Task: estimate the isotropic Eliashberg theory in PBEsol, with spin-orbit coupling result for the Tl-Bi compound TlBi2 (space group P6/mmm).
Answer: superconducting critical temperature T_c (isotropic Migdal–Eliashberg, SOC included) 5.5 K

Task: estimate the isotropic Eliashberg theory in PBEsol, with spin-orbit coupling result for Hf2Nb9Tc (space group Pmm2).
Answer: superconducting critical temperature T_c (isotropic Migdal–Eliashberg, SOC included) 12.4 K